Sc-substituted wurtzite GaN (41.7% cation-site substitution), (0001) film at +3% biaxial strain, one quasi-random Ga28Sc20N48 cell by LDA (remark: the same calculation in r2SCAN+rVV10 missed its lab check) -> ion-clamped dielectric constant perpendicular to c 6.46, extraordinary component of the high-frequency dielectric tensor, E ∥ c 6.73
La-substituted wurtzite AlN (16.7% cation-site substitution), stress-free, one quasi-random Al40La8N48 cell by r²SCAN (remark: the same calculation in r2SCAN+rVV10 missed its lab check) -> ion-clamped dielectric constant perpendicular to c 5.10, extraordinary component of the high-frequency dielectric tensor, E ∥ c 5.22
Ca-substituted wurtzite ZnO (25% cation-site substitution), stress-free, one quasi-random Zn36Ca12O48 cell by r2SCAN+rVV10 (remark: this method missed its lab check) -> ion-clamped dielectric constant perpendicular to c 3.94, extraordinary component of the high-frequency dielectric tensor, E ∥ c 3.95
wurtzite GaN with In on 16.7% of the cation sites, (0001) film at -1% biaxial strain, one quasi-random Ga40In8N48 cell by PBEsol (remark: the same calculation in r2SCAN+rVV10 missed its lab check) -> ion-clamped dielectric constant perpendicular to c 6.19, extraordinary component of the high-frequency dielectric tensor, E ∥ c 6.48